Computed values

crystal & space group & case & functional & remark & result \\
\hline
Ti segregated at the Σ9 (221)[1-10] symmetric tilt grain boundary in bcc W & - & W substitutional site, 0.2 Å off the boundary plane, 1 solute/0.90 nm² & r2SCAN & this method missed its lab check & segregation energy relative to a substitutional site in bulk W (negative = favorable segregation) 0.04 eV \\
O vacancy in the interfacial region between an amorphous Al2O3 film and the ZnO(11-20) substrate & - & 2.3 Å into the ZnO from interface 1, total charge 0, reaction: the O vacancy + H2 → 2 H on its cations & r2SCAN & one path at one site in one model; more than one step, with one saddle converged; not checked against measurements & transition-state energy relative to the isolated neutral site and gas-phase H2 1.95 eV \\
amorphous Ga2O3 & - & O atom (bonded to 3 Ga; 2.81 Å from the defect) at an O vacancy holding one H (charge +1; as H on metal; the missing O was bonded to 3 Ga; nearest metals Ga at 1.9 Å, Ga at 1.9 Å, Ga at 2.2 Å, Ga at 3.2 Å and Ga at 3.4 Å) & r2SCAN & not checked against measurements; a learned potential made the glass; without the cell's charged background, about 0.2 eV higher per unit of positive charge; with the core hole its sign may differ & initial-state O 1s core-level binding energy shift relative to the O average in the defect-free film 0.36 eV; change in the atom's initial-state O 1s binding energy on introducing the defect 0.34 eV \\
single Re atom on freestanding monolayer 1H-MoS2 with a top-and-bottom S pair both substituted by O & - & as adsorbed & r2SCAN+rVV10 & this method missed its lab check & out-of-plane distance from the center plane of the sheet 1.72 Å \\
OH⁻-mediated Si–O bond scission in the SiO2 model cluster SiF3-OSiH3 in water & - & microsolvated by 4 extra waters, 1 mol/L etchant, associative route & LC-ωPBE-D3(BJ)/SMD//B3LYP-D4 & this method missed its lab check; the change with temperature is unreliable & log10 of the pseudo-first-order Eyring rate constant per bond in s⁻¹ at 80 °C and 1 mol/L etchant 3.3 \\
threefold-coordinated Si site (two Si neighbors, one O neighbor) with F added to its dangling bond near the HfSiO4/Si(001) boundary & - & 0.6 Å into the silicon from its lower (001) interface with HfSiO4 (interface 2) & HISS & one site in one model; the site was built around H, so may be tight; a lower structure may be missing; not checked against measurements & E_b(F) at constant q = 0 (vs. free F atom, E_b > 0 means bound) 6.11 eV; binding energy relative to an isolated F atom with the Fermi level at the Si valence band maximum (positive = bound) 5.63 eV; binding energy E_b with respect to a free F atom (E_F at Si mid-gap, E_b > 0 if bound) 6.11 eV; binding energy E_b with respect to a free F atom (E_F at the Si CBM, E_b > 0 if bound) 6.11 eV \\
ZnSnO3 in the amorphous state & - & reaction Zn-O + H2O → Zn-OH + H-O of one molecule with one Zn-O bond, one reaction site chosen for a low transition state: 2 Å bond, attacked Zn 4-fold coordinated by O, leaving O linked to 2 Zn and 1 Sn, making angles of 97° and 125° with the bond & rev-vdW-DF2 on r2SCAN+rVV10 geometries & not checked against measurements; a learned potential made the glass; other bonds change too; the search is unsure in glasses with a metal; includes a lasting rearrangement of the glass & reactant complex energy with respect to the isolated molecule and the empty glass -0.05 eV \\
stibnite Sb2S3 & Pnma & Cr on Sb's site, on the 4c site with 5 S neighbours at a mean 2.70 Å & DD-RSH-CAM & this method missed its lab check on levels & ZPL of the conduction-band-to-defect transition (initial charge state 0) 1.02 eV; Franck–Condon shift for electron capture at charge 0 0.66 eV; average vibrational quantum for electron capture by a centre of charge 0 33 meV; lower bound on the Huang–Rhys factor S for electron capture in charge state 0 19.8; classical CC-diagram barrier to nonradiative electron trapping by a defect of charge 0 0.05 eV \\